compound; symmetry; system; method; remark; result
B19 MoPt; -; (001) facet, film thickness 14.7 Å; r2SCAN+rVV10; doubtful: it includes the strain energy of another functional's geometry; surface energy 2.70 J/m²
Bi2InSbTe6; Cm, monoclinic; 2D form, 1L; HSE06; doubtful; ionization energy 5.40 eV
MgZnSnO4; Imma; Bi substituting for Sn, 1 in 4; GGA-PBEsol; doubtful; "net spin moment of the cell 0.228 μB; largest spin moment on one atom 0.041 μB"
Pb4S3Se; R-3m, rhombohedral; (10-10) facet, film thickness 6.1 Å; LDA; -; electron affinity 4.45 eV
Ga4AlP5; Imm2, orthorhombic; neutral Al antisite on the P site (next to 4 Ga), 30-atom cell, chemical potentials of the pure elements; RPBE; doubtful: it includes the strain energy of another functional's geometry; formation energy 3.24 eV
Zn2C; P4_2/mnm, tetragonal; (001) facet, film thickness 8.2 Å; r2SCAN+D4; doubtful: it includes the strain energy of another functional's geometry; surface energy 1.66 J/m²
MgZnSe2; P3m1, trigonal; (11-20) facet, film thickness 4.1 Å; PBE0@PBE; -; ionization energy 7.33 eV
KAg; P4/mmm, tetragonal; -; RPBE; -; volume 39.1 Å³ per atom
Li2AgSn; F-43m; neutral Ag vacancy, 32-atom cell; GGA-PBE; -; "mean outward shift of the defect site's first shell of neighbours -0.092 Å; largest shift of a host atom 0.104 Å"
TaNbSb2; Imm2, orthorhombic; (010) facet, film thickness 7.4 Å; GGA-PBE; -; work function 4.50 eV
NbMoSe4; Cm, monoclinic; 2D form, 1L; GGA-PBE; -; density of states within about 0.2 eV of the Fermi level 0.655 states/eV per atom
TaMoS4; P-6m2, hexagonal; neutral Mo antisite on the Ta site, 24 atoms/cell; vdW-DF-C09; -; density of states within about 0.4 eV of the Fermi level 0.284 states/eV per atom